DFT results

compound, space group, case, theory, remark, result
clean Si(111)-2×2 with adatoms, -, "reaction Si(SiH3)4(g) → Si(SiH3)3* + SiH3* (dissociative adsorption; Si(SiH3)3 goes to the Si adatom and SiH3 to the Si rest atom) at an adatom and the nearest rest atom (bare Si and bare Si), 1.54 nm² cell", HSE06-D3(BJ)//r2SCAN+rVV10, r2SCAN+rVV10 missed its lab check on barriers, activation barrier relative to the adsorbed state 0.17 eV; E_TS − E(separated reactants) -0.74 eV; energy barrier of the reverse step 2.11 eV; effective energy barrier (largest climb from any state to any later state on the path) 0.17 eV
a regular Si-O bond near the interface of HfO2/SiO2 on Si0.75Ge0.25(001) strained to Si, -, "1.7 Å into the amorphous SiO2 from interface 1, the upper (001) face of Si0.75Ge0.25 against SiO2, total charge 0, reaction: among the atoms of Si-O + H2, a step that breaks Hf-H and H-H and forms O-H and Si-H", hybrid DFT (HSE06), one path at one site in one model; not checked against measurements, "IS energy referenced to the separated reactants, neutral site and gas-phase H2 -0.20 eV; final-state energy relative to the isolated neutral site and gas-phase H2 1.74 eV"
cubic Y2O3, Ia-3, "substitutional Cu impurity at the Y site, S = 1/2 center of charge +1 and roughly C1 symmetry, on the Y site coordinated by 6 O at 2.28 Å on average", DD-PBE0 on HSE06 geometries, -, integrated spin density summed over all Cu sites 0.00 electrons; integrated spin density summed over all O sites 1.03 electrons; integrated spin density summed over all Y sites -0.02 electrons
4H-SiC, P6_3mc, "substitutional Be impurity at the Si site, 4H crystal, hexagonal (h) silicon lattice site, Q = -1, electron spin 1/2, roughly Cs defect geometry", DD-PBE0 on HSE06 geometries, -, integrated spin density summed over all Be sites 0.05 electrons; integrated spin density summed over all C sites 0.90 electrons; integrated spin density summed over all Si sites 0.05 electrons
the reactant complex of the gas-phase ligand exchange RhCl3 + GeH4 → RhHCl2 + GeH3Cl, -, singlet, r2SCAN-D4//ωB97X-D3(BJ), not checked against measurements; a ground state's spin is unsure, relative enthalpy at 298 K (vs. separated reactants) -66.4 kJ/mol
clean (001) face of HfO2 in the monoclinic phase, -, "surface O atom (bonded to 2 Hf, and to Cl of the adsorbate; 0.1 Å above the adsorbate-free surface's top heavy atom) beside reacted Cl2 (split into Cl (on Hf) and Cl (on O)), adsorption density 0.95 nm⁻²", r2SCAN on r2SCAN+rVV10 geometries, "the surface is metastable, as it has a lower form; other products may be lower; less sure, as electrons probably drifted into a level that the hole pulls down", "Bader charge on O in the core-hole state, including the charge of the hole -0.56 e"
CH3C(CH3)CH3 on Al/Ru-terminated RuAl(110), -, -, rev-vdW-DF2, "this method missed its lab check; some starts fell apart, so it may be short-lived", E_form using CH4 gas and H2 gas as references 2.18 eV
single Nb adatom on 1L-WSe2, -, -, rev-vdW-DF2, "the same calculation in r2SCAN+rVV10 missed its lab check on metal adatoms; a closer site of lower spin may have been missed; the adatom is metastable, as it's lower once it enters or rearranges the surface", "adatom adsorption energy, E_ads = E(slab+atom) − E(slab) − E(atom) -1.993 eV"
CH2CHNH2 adsorbed on Al-terminated Ni2Al3(10-11), -, -, rev-vdW-DF2, -, minimum bond length from adsorbed-species carbon to surface aluminum 2.05 Å; minimum bond length from adsorbed-species nitrogen to surface aluminum 2.05 Å; longest intra-adsorbate C-H bond length 1.11 Å; d(C–C) in the adsorbate 1.54 Å; C-N bond length of the adsorbed species 1.53 Å; N-H bond length of the adsorbed species 1.03 Å
interstitial H near the interface of monoclinic ZrO2(001) on amorphous SiO2, -, "0.4 Å into the amorphous SiO2 from interface 1, bonded to 1 O at charge +1, bonded to 2 Zr at charge -1", hybrid DFT (HSE06), one site in one model; its depth differs with its charge, "spin-only total magnetic moment of the supercell, charge state -1 0.00 μB; d_min of the H atom (bond to Zr, q = -1) 1.982 Å; net atomic charge on the H atom from IAO population analysis, charge state -1 -0.28 e"
"In-Ga-Zn oxide (amorphous, 1:3:6 metal atomic ratio)", -, "O atom (bonded to 1 Ga and 3 Zn; 2.40 Å from the defect) at two interstitial H from a split H2 (charge 0; as one H on metal and a hydroxyl; the metals nearest to either H are Zn at 1.7 Å, Zn at 1.8 Å, Ga at 2.3 Å, Zn at 2.5 Å and In at 2.7 Å)", DFT (r2SCAN), not checked against measurements; a learned potential made the glass; with the core hole its sign may differ, "O 1s BE shift (initial state only) vs. mean O BE of the defect-free film 0.16 eV; O 1s binding energy shift without final-state effects, relative to the same atom in the absence of the defect -0.50 eV"
rutile TiO2/HfO2 (100) superlattice, -, "repeat unit of 7 + 1 cation layers, cell fully relaxed in P2, parent rutile coordinate system", DFT (PBEsol), not checked against measurements; the rutile cell can't hold a distortion that may lower it, unit-cell dimension a 4.623 Å; b-axis lattice constant 4.617 Å; c 2.986 Å; volume per formula unit 31.87 Å3; greatest deviation of any interaxial angle from 90° 0.1 deg
amorphous SiO2 with Si-CH3 at a density of 4.1 nm⁻², -, "one impact of a neutral 25 eV Xe atom, normally incident, straight-line path 0.98 Å from one H at a height of 1.2 Å above the top and 1.54 Å from a second H at a height of 1.4 Å above the top, T_s = 0 K, depth positive into the host from its highest atom, negative above", r2SCAN molecular dynamics, "the total energy wasn't well conserved; one trajectory, not a mean; a learned potential made the glass", PE gain (t = 77.5 fs) 10.18 eV; PE gain (t = 226.7 fs) 9.97 eV; PE gain (t = 437.9 fs) 8.26 eV; PE gain (t = 639.8 fs) 5.72 eV; PE gain (t = 882.4 fs) 3.41 eV
the aqueous cleavage of the Si-As bond of SiH2(OH)-AsH2 (a cluster model of arsenic-doped silicon) by acid hydrolysis with H3O⁺, -, "3 further explicit waters, etchant at 1 mol/L, associative path", r2SCAN-D4/SMD//B3LYP-D4, "this method missed its lab check; no saddle was found, so a constrained structure stands in for it; in ωB97M-V/SMD it lies below a neighboring minimum, so is no barrier from that side; probably too high, as the hydronium must stay beside the bond", G(TS2) − ΣG(isolated reactants) for the Si–O bond-forming step at 25 °C 65.7 kJ/mol
(10-10) surface of LaCl3, -, "ligand transfer Cl* + HI → I* + HCl, which hands I to a top La atom (originally bonded to 8 Cl), surface area of 1.96 nm² per cell", r2SCAN+rVV10, the saddle covers only part of the step; the saddle may be that of another motion, I-La separation at the saddle point (bond formed in the reaction) 3.22 Å; H-Cl separation at the saddle point (bond formed in the reaction) 1.55 Å; H-I separation at the saddle point (bond broken in the reaction) 1.90 Å; Cl–La separation at the saddle point (shortest of 3 bonds broken in the reaction) 2.83 Å; Cl–La separation at the saddle point (longest of 3 bonds broken in the reaction) 4.53 Å; lower bound on the imaginary frequency of the first-order saddle point 29 cm^-1
(2×1)-reconstructed Si0.5Ge0.5(100) surface with each dimer atom capped by a single hydrogen atom, -, "reaction Si-H* + Sn(NMe2)4 → Si-Sn(NMe2)3* + HNMe2 (ligand exchange on a hydrogen-ended surface), A = 1.22 nm² per surface cell", r2SCAN+rVV10, not checked against measurements; includes a rearrangement after desorption; one random arrangement of the alloy, product desorption energy -0.05 eV
HfC, Fm-3m, "Ca in solid solution, chemical potentials bounded by the elemental phases or spontaneous vacancy formation, competing compounds not considered", optB86b-vdW on r2SCAN geometries, the same calculation in r2SCAN missed its lab check; this route is in doubt, "Hf-rich equilibrium activation enthalpy of diffusion via V_Hf, with its most stable site as the zero of energy 11.89 eV; equilibrium activation energy Q for diffusion via Hf vacancies in the C-rich limit, measured from its lowest-energy site 10.47 eV"
cubic Sc2O3, -, "substitutional Mg impurity at the Sc site neighboring a substitutional Mg impurity at the Sc site, lowest-energy structure taken separately for each charge", hybrid DFT (HSE06), the pair may not be bound; not checked against measurements, "lowest of the three principal elastic dipole components, charge -2, Fermi level pinned to the VBM (positive = lattice dilation) -1.2 eV; intermediate principal component of the defect elastic dipole in charge state -2, Fermi energy at the valence-band maximum, positive for a defect that expands the host -0.5 eV; highest elastic dipole principal value for the defect with charge -2, Fermi level at the top of the valence band (expansion positive) 0.3 eV"
β-Si3N4(0001) with mixed NH2 (6.0 per nm²) and NH (6.0 per nm²) termination, -, "reaction N-H* + VO(OiPr)3 → N-VO(OiPr)2* + iPrOH (first ligand exchange), A = 1.50 nm² per surface cell", ωB97M-V//r2SCAN+rVV10, not checked against measurements, "E_ads before reaction (negative = bound) -0.96 eV; overall reaction energy, from separated reactants to separated products -0.21 eV; reaction energy ΔE, separated reactants → adsorbed products (before desorption) -0.67 eV; product desorption energy 0.46 eV"
polar orthorhombic (Pca21) Hf0.75Zr0.25O2 with Al on 6.25% of the cation sites and compensating vacancies on 1.56% of the O sites, -, "zero pressure, one Hf23Zr7Al2O63 SQS", hybrid DFT (HSE06), -, "mean static dielectric constant at fixed strain 23.2; clamped static relative permittivity along a (long axis) 19.1; static relative permittivity ε_r along the b axis at constant strain 24.2; ε_cc(0) at fixed strain, c being the polar axis 26.4"
Ti substituting for Sc at the coincidence interface of Al3Sc(111) with Ti(0001), -, "one impurity atom per 0.87 nm², near-coincidence match of 1:4 surface cells, in-plane rotation 0°, misfit accommodated by straining the titanium -1.6% and -1.6%", DFT (r2SCAN), "this method missed its lab check; an idealized interface, with no sites tried inside the Ti; the conductor would break within itself first", "free-surface minus interface segregation energy per solute atom (Rice-Wang, negative = embrittling), with the solute on the Al3Sc fracture surface 0.11 eV; solute-induced change in the work of separation per unit area, with the solute left on the Al3Sc fracture surface 0.02 J/m^2"
Langmuir–Hinshelwood step cyclo[C(CH2CH3)CH(O)CHCHCH](a) + O(a) → cyclo[C(CHCH3)CH(O)CHCHCH](a) + OH(a) over Rh(100), -, -, rev-vdW-DF2, this method missed its lab check, activation energy relative to the separately adsorbed reactants 0.91 eV
Al7BN8, Cm, "substitutional Au impurity at the B site, alloy with ordered site occupancies, growth conditions best suited to forming the defect, μ_Au − μ_Au(elemental) = 0 eV, μ_B − μ_B(elemental) = -1.72 eV", r2SCAN with HSE06 band edges, the host itself is unstable; the chemical potentials are unsure; not converged with the cell's size; not checked against measurements, "E_f(q = +2, E_F = E_VBM) 2.15 eV; E_f(q = -1, E_F = E_VBM) 5.16 eV; E_f(q = -2, E_F = E_VBM) 7.70 eV; E_form (E_F at midgap) 2.62 eV"
"surface reaction SiCl2OCH3* → SiClOCH3* + Cl* over ZrSi2(021), Si-terminated, axes c < a < b", -, -, RPBE//rev-vdW-DF2, not checked against measurements, reaction energy at infinite separation of the adsorbed species -0.36 eV